{"formula": "amorphous Si₃N₄ with surface densities of 4.3 NH₂ and 4.3 NH per nm²", "case": "bis(ethylcyclopentadienyl)ruthenium adsorbed on a full inhibitor layer of benzotriazole (bound by benzotriazole + NH2* → C6H4N3* + NH3; 3.4 per nm²), 1.16 nm² surface unit cell", "xc": "r2SCAN+rVV10", "remark": "not checked against measurements; one patch of a glass that a learned potential made; the slab has a lower form", "molecular adsorption energy, E(surface + molecule) − E(surface) − E(molecule) [eV]": -0.71}
{"formula": "bare Ru(0001)", "case": "bis(ethylcyclopentadienyl)ruthenium adsorbed on a full inhibitor layer of trimethoxy(propyl)silane (bound by Si(nPr)(OMe)3 → SiC6H15O3* + ½ H2; 1.9 per nm²), less one molecule per cell,, 1.57 nm² cell", "xc": "r2SCAN+rVV10", "remark": "not checked against measurements", "molecular adsorption energy, E(surface + molecule) − E(surface) − E(molecule) [eV]": -1.17}
{"formula": "OH-terminated amorphous SiO₂ (4.1 OH nm⁻²)", "case": "tricarbonyl(trimethylenemethane)ruthenium adsorbed on a full inhibitor layer of methanesulfonic acid (bound by MeSO3H + OH* → CH3SO3* + H2O; 3.4 per nm²), less one molecule per cell,, 1.45 nm² surface unit cell", "xc": "HSE06-D3(BJ)//r2SCAN+rVV10", "remark": "not checked against measurements; one patch of a glass that a learned potential made; the slab has a lower form", "molecular adsorption energy, E(surface + molecule) − E(surface) − E(molecule) [eV]": -0.89}
{"formula": "pristine C54-TiSi₂(001)", "case": "tricarbonyl(trimethylenemethane)ruthenium adsorbed on a full inhibitor layer of acetylacetone (enol) (bound by Hacac → C5H7O2* + H*; 2.6 per nm²), 1.57 nm² surface unit cell", "xc": "rev-vdW-DF2//r2SCAN+rVV10", "remark": "not checked against measurements; the slab has a lower form", "molecular adsorption energy, E(surface + molecule) − E(surface) − E(molecule) [eV]": -0.42}
{"formula": "amorphous HfO2 with 6.7 OH per nm²", "case": "(cyclopentadienyl)tris(dimethylamido)hafnium adsorbed on a full inhibitor layer of butylamine (bound by BuNH2 + OH* → C4H10N* + H2O; 4.2 per nm²), 1.19 nm² cell", "xc": "ωB97M-V//r2SCAN+rVV10", "remark": "not checked against measurements; one patch of a glass that a learned potential made", "molecular adsorption energy, E(surface + molecule) − E(surface) − E(molecule) [eV]": -1.00}
{"formula": "clean (111) surface of copper", "case": "dicarbonyl(methylcyclopentadienyl)(nitrosyl)molybdenum adsorbed, 0.88 nm² surface unit cell", "xc": "optB88-vdW//r2SCAN+rVV10", "remark": "not checked against measurements", "molecular adsorption energy, E(surface + molecule) − E(surface) − E(molecule) [eV]": -0.80}
{"formula": "clean (0001) surface of cobalt", "case": "(benzene)(1,3-cyclohexadiene)ruthenium adsorbed, 0.84 nm² surface unit cell", "xc": "optB88-vdW//r2SCAN+rVV10", "remark": "not checked against measurements; crowded by its periodic images; the adsorbed molecule has a nearly broken bond", "molecular adsorption energy, E(surface + molecule) − E(surface) − E(molecule) [eV]": -1.90}
{"formula": "amorphous Al2O3 with 7.2 OH per nm²", "case": "W(CO)6 adsorbed on a full inhibitor layer of (dimethylamino)trimethylsilane (bound by SiMe3(NMe2) + H* → SiC3H9* + C2H7N; 2.7 per nm²), 1.11 nm² cell", "xc": "optB88-vdW//r2SCAN+rVV10", "remark": "not checked against measurements; one patch of a glass that a learned potential made; the slab has a lower form", "molecular adsorption energy, E(surface + molecule) − E(surface) − E(molecule) [eV]": -0.83}